{"compound": "KNaGdTaO5", "space_group": "P4/nmm", "system": "(100) surface, 11.3 Å film", "method": "r²SCAN", "highest spin moment of any atom [μB]": 6.938}
{"compound": "Sc4PS4", "space_group": "I4/m", "system": "neutral S vacancy, 36-atom cell, from the pure elements", "method": "PBEsol", "formation energy E_f [eV]": 4.2}
{"compound": "Rb4RhO4", "space_group": "C2/m", "method": "MACE-MPA-0 (machine-learned potential)", "volume [A^3/atom]": 22}
{"compound": "(110) TiPdSi surface", "space_group": "Pnma", "system": "6.4 Å film", "method": "HSE06", "calculated bandgap energy [eV]": 0.0}
{"compound": "InGa3Al3As7", "space_group": "R3m", "system": "neutral In-on-Ga antisite (site 1 of 3), 42-atom cell, from the pure elements", "method": "PET-OMat-S+D3(BJ) (machine-learned potential)", "formation energy E_f [eV]": 0.3}
{"compound": "PtSiGe", "space_group": "P4/mmm", "method": "r²SCAN", "density of states within about 0.4 eV of the Fermi energy [states/eV per atom]": 0.323}
{"compound": "Ba2AgCu", "space_group": "P-1", "system": "neutral C interstitial, 32-atom cell", "method": "r²SCAN+SOC", "density of states within about 0.4 eV of the Fermi energy [states/eV per atom]": 0.691}
{"compound": "LaScCu3Ni", "space_group": "P3m1", "method": "BEEF-vdW", "volume [A^3/atom]": 18}
{"compound": "MoPO5", "space_group": "P4/n", "system": "N substituting for O (1-fold site), 10% N", "method": "r²SCAN", "total spin magnetic moment of the cell [μB]": 1, "highest spin moment of any atom [μB]": 0.850}
{"compound": "PtTeSeS3", "space_group": "P1", "method": "rVV10", "density of states within about 0.4 eV of the Fermi energy [states/eV per atom]": 0.279, "G_Hill [GPa]": 16.48, "VRH Young's modulus [GPa]": 42.41, "E_mix (ref. PtTeSe4 and PtTeS4, both C2/m) [meV per atom]": 6.111, "isotropic Poisson ratio (VRH)": 0.287}
{"compound": "V3MoB4", "space_group": "Pm", "method": "r²SCAN", "transverse wave speed cT in a polycrystalline solid [km/s]": 6.030, "ΘD (elastic) [K]": 939.7}
{"compound": "CaW2B6", "space_group": "Immm", "system": "neutral N interstitial, 27-atom cell, from the pure elements", "method": "vdW-DF3-opt2", "remark": "doubtful: it includes the strain energy of another functional's geometry", "formation energy E_f [eV]": 0.9}
{"compound": "SnAu2F8", "space_group": "P-1", "system": "2D slab, 1 layer", "method": "r²SCAN+D3(BJ)-ATM", "heat of formation [eV/atom]": -1.7}
{"compound": "Be4B (tetraberyllium boride)", "space_group": "P4/nmm", "system": "neutral B-on-Be antisite (11-fold site), 40-atom cell, B-rich", "method": "PBEsol", "formation energy E_f [eV]": 1.0}
{"compound": "InGaSe3", "space_group": "Cc", "method": "r²SCAN", "heat of formation [eV/atom]": -0.7}
{"compound": "In6GaP5As2", "space_group": "Cm", "system": "neutral In vacancy (site 3 of 6), 42-atom cell, from the pure elements", "method": "rMS-RPBEl", "remark": "doubtful: it includes the strain energy of another functional's geometry", "formation energy E_f [eV]": 2.8}
{"compound": "Rh2Ge", "system": "(100) film, about 11 Å thick", "method": "HSEsol", "E_vac − EF [eV]": 4.7}
{"compound": "Ir2RhAl8", "space_group": "Immm", "system": "(001) surface, 17.1 Å film", "method": "LDA", "density of states within about 0.2 eV of the Fermi energy [states/eV per atom]": 0.319}
{"compound": "(11-20) Fe3Ga2 surface", "space_group": "R-3m", "system": "4.0 Å film", "method": "r²SCAN", "total magnetic moment per atom [μ_B/atom]": 1.6}
{"compound": "Y4HfN5", "space_group": "I4/m", "system": "P substituting for N (next to 2 Hf and 4 Y), 1 in 15", "method": "r²SCAN+rVV10", "density of states within about 0.4 eV of the Fermi energy [states/eV per atom]": 0.140}
{"compound": "BaCa3Al8", "space_group": "Cm", "system": "In substituting for Al (site 2 of 4), 1 in 24", "method": "r²SCAN", "unit-cell parameter a [Å]": 9.956, "unit cell dimension b [Å]": 5.737, "length of lattice vector c [Å]": 10.06, "mean dopant-site bond length (CN = 6) [Å]": 2.914, "relative change in mean atomic volume [%]": 1.005}
{"compound": "(11-20) Sr2AgO2Br surface", "space_group": "R-3m", "system": "6.0 Å film", "method": "WC", "electron affinity (EA) [eV]": 1.4}
{"compound": "HfSTe", "system": "Lu substituting for Hf (12-fold site) in a sheet, 1 in 12", "method": "GAM", "calculated occupied-unoccupied gap [eV]": 0.000}
{"compound": "In2GaAs2Sb", "space_group": "I-4m2", "system": "(100) surface, 8.6 Å film", "method": "r²SCAN", "calculated bandgap energy [eV]": 0.8}